r2SCAN+rVV10 run on IrSr3Ba [#63] finished: DOS at the Fermi level = 0.62 per eV per atom
DFT (r2SCAN) run on Ag3O [#11] finished: DOS at the Fermi level = 0.13 per eV per atom
DFT (r2SCAN) run on AuCuSrSi2 [#119] finished: DOS at the Fermi level = 0.30 per eV per atom
DFT (r2SCAN) run on Ti2ScSb [#63] finished: DOS at the Fermi level = 0.86 per eV per atom
DFT (r2SCAN) run on ordered LaNiGa0.5Al0.5 [#6] finished: DOS at the Fermi level = 0.75 per eV per atom
r2SCAN+rVV10 run on La6GeAs3P2 [#12] finished: DOS at the Fermi level = 0.47 per eV per atom
DFT (r2SCAN) run on Ca6Ag2S [P21/c] finished: DOS at the Fermi level = 0.70 per eV per atom
DFT (r2SCAN) run on AlCuLa4 [#11] finished: DOS at the Fermi level = 0.95 per eV per atom
DFT (r2SCAN) run on Sr4AlSn8 [Pmm2] finished: DOS at the Fermi level = 0.47 per eV per atom
DFT (r2SCAN) run on Au5In4Sn [I4/m] finished: DOS at the Fermi level = 0.35 per eV per atom
DFT (r2SCAN) run on CuSc2Ge [#11] finished: DOS at the Fermi level = 0.60 per eV per atom
DFT (r2SCAN) run on MgLaSi [#139] finished: DOS at the Fermi level = 0.41 per eV per atom
DFT (r2SCAN) run on Nb3Tb2Ge4 [#62] finished: DOS at the Fermi level = 0.32 per eV per atom
DFT (r2SCAN) run on YZrFe8B2 [P6/mmm] finished: DOS at the Fermi level = 0.52 per eV per atom
DFT (r2SCAN) run on CuPtMgY [#216] finished: DOS at the Fermi level = 0.58 per eV per atom
DFT (r2SCAN) run on SnGaZr [#63] finished: DOS at the Fermi level = 0.47 per eV per atom